DFT results

We ran r2SCAN on INa6O5P (F-43m) and found that its electron effective mass is 0.43 electron masses.